[r²SCAN] (101̄0)-oriented Pt₂In₃ surface (P3̄m1, No. 164), d_slab = 7.9 Å: γ_surf = 1.24 J m⁻²
[LDA] (010)-oriented Rb₂Au₂SeTe surface (Amm2, No. 38), d_slab = 3.5 Å (remark: doubtful: it includes the strain energy of another functional's geometry): γ_surf = 0.28 J m⁻²
[r²SCAN] (010)-oriented Ca₃Zn₂Si₄ surface (C2/m, No. 12), d_slab = 6.1 Å (remark: doubtful: the cell's symmetry or starting geometry may have kept it from a lower structure): γ_surf = 1.11 J m⁻²
[EAM (force field)] (010)-oriented Ta₃Mo surface (P2₁/m, No. 11), d_slab = 9.2 Å: γ_surf = 2.07 J m⁻²